Calculated properties

Formula; Space group; Case; expt.; Method; Result
protactinium diantimonide (PaSb2); P4/nmm; -; -; r²SCAN+rVV10; "D_calc 9.72 g cm⁻³; cohesive energy (E_coh) 4.78 eV atom⁻¹; DOS at the Fermi level 0.76 per eV per atom"
rhombohedral potassium metaniobate; R3m; -; KNbO3 (orthorhombic, Amm2): density = 4.617 g/cm³; r2SCAN; "D_calc 4.59 g cm⁻³; cohesive energy (E_coh) 5.94 eV atom⁻¹"
lithium cesium tungstate (CsLiWO4); P63; non-spin-polarized; -; r2SCAN; "D_calc 4.55 g cm⁻³; cohesive energy (E_coh) 5.50 eV atom⁻¹"
MgNY3; Imma; -; -; r²SCAN+rVV10; "D_calc 4.41 g cm⁻³; formation energy ΔEcp relative to the most competing phases 3 meV/atom; cohesive energy (E_coh) 4.78 eV atom⁻¹; DOS at the Fermi level 0.51 per eV per atom"
AcKSe4Si; P21; -; -; r²SCAN+rVV10; "D_calc 4.89 g cm⁻³; formation energy ΔEcp relative to the most competing phases -45 meV/atom; cohesive energy (E_coh) 4.43 eV atom⁻¹"
Th3HgC; Pm-3m; -; -; r2SCAN; "D_calc 11.57 g cm⁻³; cohesive energy (E_coh) 5.47 eV atom⁻¹; DOS at the Fermi level 0.674 per eV per atom"
CsPbPt; P21/m; -; -; PBEsol; "D_calc 8.61 g cm⁻³; DOS at the Fermi level 0.38 per eV per atom"
NaTl3; P6/mmm; -; -; r2SCAN; "D_calc 8.94 g cm⁻³; cohesive energy (E_coh) 1.87 eV atom⁻¹; DOS at the Fermi level 0.456 per eV per atom"
Al2OsRu; Fm-3m; -; -; PBEsol; "D_calc 10.78 g cm⁻³; DOS at the Fermi level 0.70 per eV per atom"
AlMoTi2; Fm-3m; -; -; r2SCAN; "D_calc 5.72 g cm⁻³; formation energy ΔEcp relative to the most competing phases 7 meV/atom; cohesive energy (E_coh) 5.00 eV atom⁻¹; DOS at the Fermi level 0.74 per eV per atom"
BiGaSe3; C2/m; -; -; r²SCAN+rVV10; "D_calc 6.17 g cm⁻³; formation energy ΔEcp relative to the most competing phases 82 meV/atom; cohesive energy (E_coh) 3.22 eV atom⁻¹"
titanyl fluoride (TiOF2); P3121; -; TiOF2 (cubic, Pm-3m): density = 3.09 g/cm³ (X-ray diffraction); r2SCAN; "D_calc 3.06 g cm⁻³; formation energy ΔEcp relative to the most competing phases -46 meV/atom; cohesive energy (E_coh) 5.89 eV atom⁻¹"
Sc3Si3Zr2; P63/mcm; -; -; r2SCAN; "D_calc 4.24 g cm⁻³; formation energy ΔEcp relative to the most competing phases 50 meV/atom; cohesive energy (E_coh) 5.48 eV atom⁻¹; DOS at the Fermi level 0.83 per eV per atom"
GeMoRu; Pnma; -; -; r2SCAN; "D_calc 10.07 g cm⁻³; formation energy ΔEcp relative to the most competing phases 120 meV/atom; cohesive energy (E_coh) 5.34 eV atom⁻¹; DOS at the Fermi level 0.60 per eV per atom"
Ba8CdO18Te3; P21/c; -; -; r2SCAN; "D_calc 6.56 g cm⁻³; formation energy ΔEcp relative to the most competing phases 8 meV/atom; cohesive energy (E_coh) 4.89 eV atom⁻¹"
rutile tantalum(IV) oxide; -; -; density = 10 g/cm³ (tetragonal, 298 K); r2SCAN; "D_calc 10.07 g cm⁻³; formation energy ΔEcp relative to the most competing phases 84 meV/atom; cohesive energy (E_coh) 7.35 eV atom⁻¹; DOS at the Fermi level 0.37 per eV per atom"
CuIn3Se6Tl2; R3m; -; -; r2SCAN; "D_calc 6.96 g cm⁻³; formation energy ΔEcp relative to the most competing phases 59 meV/atom; cohesive energy (E_coh) 3.11 eV atom⁻¹"
PdSr2Tl; Fm-3m; -; -; r2SCAN; "D_calc 6.85 g cm⁻³; formation energy ΔEcp relative to the most competing phases 149 meV/atom; cohesive energy (E_coh) 2.86 eV atom⁻¹; DOS at the Fermi level 0.76 per eV per atom"
Al4AuTl; P4/mmm; -; -; PBE; "D_calc 6.70 g cm⁻³; formation energy ΔEcp relative to the most competing phases 236 meV/atom; cohesive energy (E_coh) 3.11 eV atom⁻¹; DOS at the Fermi level 0.27 per eV per atom"
hexagonal lanthanum oxysulphide; -; -; density = 5730 kg/m³; r2SCAN; "D_calc 5.72 g cm⁻³; formation energy ΔEcp relative to the most competing phases -121 meV/atom; cohesive energy (E_coh) 6.76 eV atom⁻¹"
Hg2ZrF8; I-42m; -; -; r2SCAN; "D_calc 6.85 g cm⁻³; formation energy ΔEcp relative to the most competing phases 30 meV/atom; cohesive energy (E_coh) 3.94 eV atom⁻¹"
Bi2CdO6Tc; R3; -; -; vdW-DF3-opt2; "D_calc 8.62 g cm⁻³; formation energy ΔEcp relative to the most competing phases 70 meV/atom"
MgAl2Cl6; R-3; -; -; r2SCAN; "D_calc 2.00 g cm⁻³; formation energy ΔEcp relative to the most competing phases 60 meV/atom; cohesive energy (E_coh) 3.57 eV atom⁻¹"
AlBrI2; Cmc21; -; -; r²SCAN+D4; "D_calc 3.70 g cm⁻³; formation energy ΔEcp relative to the most competing phases 35 meV/atom"